Computed values

With r²SCAN, we obtain for Y2ZrN [Immm] a density ρ of 5.26 g/cm³, a formation energy ΔE<sub>cp</sub> relative to the most competing phases of 90 meV per atom, an E<sub>coh</sub> per atom of 5.60 eV/atom and a DOS at the Fermi level of 0.82 per eV per atom.

Calculations on Cd1 S5 Zn4 [#82] with TASK yield a computed difference between the minimum direct gap and the fundamental gap with the TASK functional of 0.00 eV.

Calculations on a (310)-oriented surface of Pr1 Rh2 Zn4 [#136] with r²SCAN yield a surface formation energy of 1.3 J m⁻².

With r²SCAN, we obtain for the (10-11) surface of SrGe2 [P-3m1] an electron work function of 3.4 eV.

Calculations on monoclinic zinc metasilicate pyroxene with r²SCAN yield a degree of elongation of the equilibrium particle shape of 1.42, a degree of flatness of the equilibrium particle shape of 1.18, an area fraction of the dominant facet family in the Wulff shape of 24 %, an average surface energy of the equilibrium crystal shape of 1.08 J m⁻², an energy of formation for a particle 5 nanometres in size of -2.364 eV/atom and a sphericity of the Wulff shape of 0.909.

Calculations on Ir4Ge5 [P-4c2] with r²SCAN yield a magnetic moment of 0.0 μB/atom.

With r²SCAN, we obtain for Cu5 Ni1 [#164] a modulus of rigidity of 65 GPa and an E of 174 GPa.

With LDA, we obtain for a neutral strontium vacancy in Au2 Sr1 [#74] a ΔM<sub>tot</sub> per vacancy of 0.00 Bohr magnetons.

Calculations on Ba1 O15 V10 [#64] with r2SCAN+U yield an E<sub>f</sub>(V_O) at the surface of 5.12 eV.

Calculations on Cu2 Hf1 Sn1 [#225] with r²SCAN yield a magnetic moment of 0.0 μB/atom.

Calculations on B4 Ta2 Zr1 [#71] with r²SCAN yield a density ρ of 10.91 g/cm³, a formation energy ΔE<sub>cp</sub> relative to the most competing phases of 28 meV per atom, an E<sub>coh</sub> per atom of 7.56 eV/atom and a DOS at the Fermi level of 0.14 per eV per atom.

Calculations on Ag1 Ga1 Se3 Zn1 [#8] with HSE06 yield an E<sub>f</sub> of -0.7 eV/atom.